Simulation summary

A pair made of substitutional Be and H at an interstitial site in diamond (C) (charge 0, spin 1/2, about Cs symmetry, nucleus: C with 1 H at 1.10 Å, 3 C at 1.52 to 1.54 Å and 1 Be at 1.87 Å, 2.75 Å from the atom with the most spin) was studied in HSE06 (remark: probably depends on the cell's size), where its A(¹³C) principal value (smallest in magnitude) equals -0.18 MHz, its principal ¹³C hyperfine coupling constant of intermediate magnitude equals -0.20 MHz, its ¹³C hyperfine tensor eigenvalue with the largest absolute value equals 19.2 MHz and its core-polarization correction to the ¹³C Fermi-contact hyperfine coupling equals -7.00 MHz.